According to DFT (PBEsol), Al substituting for Ga (AlGa) in tetragonal MnCoGa2 in I4/mmm (1 of 16 replaced) has a lattice parameter along the a axis of 3.858 Å, a lattice parameter c of 6.563 Å, a mean distance between the dopant and its 12 nearest neighbours of 2.597 Å and a lattice volume change on a per-atom basis of -0.121 %.

According to DFT (PBEsol), tetragonal TiGeO4 (100) in I-4m2 (3.7-Å-thick slab) has a surface formation energy of 0.66 J m-2.